DFT results

According to SevenNet-l3i5 (machine-learned potential), YNi2Ga4 (space group I4/mmm) has a bulk elastic modulus of 96 GPa. At the GGA-PBEsol level, hexagonal InCuSc (space group P6₃/mmc, #194) shows a bulk elastic modulus of 90 GPa. At the rVV10 level, Te4As3PI4 (space group P3m1) shows a bulk elastic modulus of 29 GPa. According to PET-MAD-S 1.6 (machine-learned potential), orthorhombic CuAuY₂ (space group Amm2, #38) has a bulk elastic modulus of 74 GPa.